Computed values

ErPdP (Pnma) by r2SCAN -> bulk modulus 130 GPa
Ti<sub>3</sub>PdC (I4/mcm) by r2SCAN -> wavelength (dip in reflectance) 580 nm, reflectance (dip in reflectance) 44 %
trirutile Li<sub>2</sub>TiF<sub>6</sub> by HSE06 -> calculated band gap 6.79 eV
BiInO4 (P2/c) by r2SCAN -> shear modulus 59.2 GPa, Young's modulus 156 GPa, Poisson ratio 0.32, density 8.22 g/cm³, hydrostatic bulk modulus 145 GPa, universal anisotropy index 0.50
FrKAuSb (P21/m) by r2SCAN+rVV10 -> electron density of states mass 0.45 m_e, effective density of conduction states at 300 K 7.6e+18 per cm³, distance to the next conduction band 0.70 eV, hole mass 1.2 m_e, hole density of states mass 1.2 m_e, effective density of valence states at 300 K 3.4e+19 per cm³
LaCuMg2Se4 (Cmcm) by r2SCAN -> mean Bader basin volume (La) 21.8 Å³, mean Bader basin volume (Cu) 13.5 Å³, mean Bader basin volume (Mg) 6.2 Å³, mean Bader basin volume (Se) 32.3 Å³
Rb<sub>3</sub>Dy<sub>3</sub>TeS<sub>8</sub> (R-3m) by HSE06 (remark: 4f levels left out) -> calculated least direct gap 2.64 eV, calculated band gap with spin-orbit coupling 2.43 eV, calculated least direct gap with spin-orbit coupling 2.57 eV
K<sub>2</sub>CaCd<sub>2</sub>O<sub>4</sub> (C2/m) by r2SCAN -> mean Bader basin volume (K) 19.9 Å³, mean Bader basin volume (Ca) 12.1 Å³, mean Bader basin volume (Cd) 20.8 Å³, mean Bader basin volume (O) 16.1 Å³
TiTa<sub>3</sub>Mn<sub>8</sub> (P3m1) by r2SCAN -> mean Bader basin volume (Ti) 10.7 Å³, mean Bader basin volume (Ta) 16.8 Å³, mean Bader basin volume (Mn) 13.6 Å³
rhombohedral K<sub>2</sub>LiAlF<sub>6</sub> by r2SCAN -> bulk over shear modulus 1.66, longitudinal sound speed 5.56 km/s, transverse sound speed 3.21 km/s, mean sound speed 3.57 km/s, Debye temperature 459 K, minimum lattice thermal conductivity 1.2 W/(m K)
CaMn<sub>3</sub>O(PO<sub>4</sub>)<sub>3</sub> (P2<sub>1</sub>/m) by r2SCAN+U -> elastic constant (C11) 73.2 GPa, elastic constant (C12) 84.9 GPa, elastic constant (C13) 46.9 GPa, elastic constant (C22) 280 GPa, elastic constant (C23) 71.1 GPa, elastic constant (C33) 215 GPa
Cu6As4S9 (P1) by r2SCAN -> elastic constant (C11) 119 GPa, elastic constant (C12) 38.2 GPa, elastic constant (C13) 39.6 GPa, elastic constant (C22) 112 GPa, elastic constant (C23) 46.4 GPa, elastic constant (C33) 107 GPa